First-principles data

[HSE06 hybrid DFT] m-HfO₂, substitutional vanadium impurity at the Hf site, charge +2, spin 1/2, about C1 symmetry, nucleus: O with 3 Hf at 2.05 to 2.14 Å, 2.55 Å from the atom with the most spin (remark: a lower, rearranged state exists): ¹⁷O HFC principal value A_ii (lowest in magnitude) = 1.23 MHz, ¹⁷O A-tensor eigenvalue of intermediate magnitude = 1.69 MHz, oxygen-17 hyperfine interaction tensor eigenvalue farthest from zero = -55.5 MHz, core contribution to the ¹⁷O Fermi contact term = 16.1 MHz
[HSE06 hybrid DFT] anatase TiO2 (space group I41/amd), Y on Ti's site next to Y on Ti's site, charge -1, spin 1/2, about C1 symmetry, nucleus: O with 3 Ti at 1.91 to 2.01 Å, 2.59 Å from the atom with the most spin: ¹⁷O HFC principal value A_ii (lowest in magnitude) = -5.17 MHz, ¹⁷O A-tensor eigenvalue of intermediate magnitude = -5.26 MHz, oxygen-17 hyperfine interaction tensor eigenvalue farthest from zero = -30.7 MHz, core contribution to the ¹⁷O Fermi contact term = 7.04 MHz